Calculated properties

crystal, functional, remark, result
V atom substituting for W in a free-standing 2H-WSe₂ monolayer at +4% biaxial strain, r2SCAN+rVV10, not checked against measurements, neutral formation energy with elemental references body-centred cubic vanadium and tungsten -0.51 eV
iodine atom replacing selenium in a free-standing 1T-PtSe₂ monolayer, HSE06, a hybrid suits the metal reservoir poorly; not checked against measurements, E_f (q = 0) vs. solid I and solid Se 1.11 eV
Ni_i (intralayer) in free-standing monolayer 2H-WS₂, HSE06, the same atoms are lower as another defect; a hybrid suits the metal reservoir poorly; not checked against measurements, formation energy of the neutral defect relative to bulk fcc Ni 7.55 eV
Mg substituting for Ga in free-standing monolayer GaS, HSE06, "a lower bound, as the guest's own compounds aren't counted; not checked against measurements", "formation energy E_f of the neutral defect in the Ga-rich limit, relative to hcp Mg 0.22 eV; formation energy E_f of the neutral defect in the S-rich limit, relative to hcp Mg -1.33 eV"